* Li2Ti2MoOF14 [I41/a]: r²SCAN+rVV10 bulk elastic modulus 31 GPa
* orthorhombic Cr$_4$NiB$_4$H [Imm2, orthorhombic]: r²SCAN bulk elastic modulus 239 GPa